Simulation summary

An ordered monolayer of the thiol C18H38S (R-SH → RS* + H*, R = octadecyl, H* on a surface anion) on anatase-type TiO₂ with a clean exposed (101) plane (3.45 molecules per nm², 2 per cell) was studied in rev-vdW-DF2 (remark: this kind of calculation missed its lab check; protons moved, so the layer isn't quite the equation's product), where its monolayer thickness d between the uppermost atoms of the uncoated substrate and of the molecules, neglecting H equals 15.6 Å.
Within rev-vdW-DF2, an ordered monolayer of the phosphonic acid C8H19O3P (R-PO(OH)2 → RPO3H* + ½ H2, R = octyl) on pristine Cu(111) (5.21 molecules per nm², 2 per cell) (remark: this kind of calculation missed its lab check) is found to have a monolayer thickness d between the uppermost atoms of the uncoated substrate and of the molecules, neglecting H of 12.4 Å.